DFT results

Q: What does r2SCAN give for GaY2ScN4 (Cm)?
A: The ΔH_f is -1.47 eV atom⁻¹.

Task: estimate the PET-OMAD-S (machine-learned potential) result for LaZrB4 (P6/mmm).
Answer: ΔH_f -0.67 eV atom⁻¹

Task: estimate the PET-MAD-S 1.6 (machine-learned potential) result for Mg2Cd4SeTe5 (P3m1).
Answer: ΔH_f -0.78 eV atom⁻¹

Task: estimate the LDA result for RhIn2 (I4/mcm).
Answer: ΔH_f -0.36 eV atom⁻¹

Q: What does PET-OMat-S+D3(BJ) (machine-learned potential) give for MgYNS (P4/mmm)?
A: The ΔH_f is -1.55 eV atom⁻¹.

Task: estimate the PBEsol result for ZrAl2Ga (P4/mmm).
Answer: ΔH_f -0.49 eV atom⁻¹

Task: estimate the HSE06 result for MnCr2SnO6 (R3).
Answer: ΔH_f -2.04 eV atom⁻¹

Q: What does PBEsol give for Mg2Pb5Se2Te5 (R3m)?
A: The ΔH_f is -0.38 eV atom⁻¹.

Task: estimate the PET-OMat-S (machine-learned potential) result for LaIrAu (P-6m2).
Answer: ΔH_f -0.51 eV atom⁻¹

Task: estimate the LDA result for MgSc3C (Pm-3m).
Answer: ΔH_f -0.34 eV atom⁻¹

Q: What does r2SCAN give for LaLu2Y3Bi6 (C2/m)?
A: The ΔH_f is -1.09 eV atom⁻¹.

Task: estimate the rev-vdW-DF2 result for Ba2SnS3 (C2/c) (remark: doubtful: it includes the strain energy of another functional's geometry).
Answer: ΔH_f -1.68 eV atom⁻¹

Task: estimate the HSE06 result for Sc2Zr2CoNiZn2 (I4mm).
Answer: ΔH_f -0.27 eV atom⁻¹

Task: estimate the r2SCAN result for CaYC4 (Cmmm).
Answer: ΔH_f -0.33 eV atom⁻¹

Q: What does PBEsol give for Zr2NiIn (P4/mmm)?
A: The ΔH_f is -0.36 eV atom⁻¹.

Q: What does PET-OMat-S (machine-learned potential) give for Cu3AgIn2 (P1) (remark: doubtful)?
A: The ΔH_f is 0.03 eV atom⁻¹.

Task: estimate the OFR2 result for Ni2CuIn (P4/mmm).
Answer: ΔH_f -0.08 eV atom⁻¹

Task: estimate the LDA result for Ga4NP2As (Pmm2).
Answer: ΔH_f -0.36 eV atom⁻¹

Q: What does RPA@r2SCAN give for InAlO3 (P2_1/m)?
A: The ΔH_f is -2.58 eV atom⁻¹.

Q: What does r2SCAN give for AgCdI3 (C2/m)?
A: The ΔH_f is -0.68 eV atom⁻¹.

Task: estimate the BEEF-vdW result for Y3Si2 (P4/mbm).
Answer: ΔH_f -0.72 eV atom⁻¹

Q: What does r2SCAN+rVV10 give for Ba3Ta2O8 (R-3m)?
A: The ΔH_f is -3.28 eV atom⁻¹.

Task: estimate the PBEsol result for BaCu2In (R-3m).
Answer: ΔH_f -0.15 eV atom⁻¹

Task: estimate the SCAN+rVV10 result for wurtz-stannite Ag2ZnSiS4 (remark: doubtful: it includes the strain energy of another functional's geometry).
Answer: ΔH_f -0.62 eV atom⁻¹

Task: estimate the HSE06 result for BaGaSi (P-6m2).
Answer: ΔH_f -0.50 eV atom⁻¹

Task: estimate the vdW-DF-cx result for HfSe2BrCl (P1) (remark: doubtful: it includes the strain energy of another functional's geometry).
Answer: ΔH_f -1.30 eV atom⁻¹

Task: estimate the HSE06 result for SrNi2Si2N (I4/mmm).
Answer: ΔH_f -0.75 eV atom⁻¹

Q: What does r2SCAN+rVV10 give for CaN2Cl2 (C2/m)?
A: The ΔH_f is -1.68 eV atom⁻¹.

Task: estimate the HSE06 result for Na2TlNbO4 (I-42m).
Answer: ΔH_f -2.06 eV atom⁻¹

Q: What does r2SCAN+SOC give for BaCuGa3 (I4mm)?
A: The ΔH_f is -0.39 eV atom⁻¹.

Task: estimate the AM05 result for Ti2InN MAX phase.
Answer: ΔH_f -1.29 eV atom⁻¹

Task: estimate the PBEsol result for Mg2Zn3O5 (I-4m2).
Answer: ΔH_f -1.96 eV atom⁻¹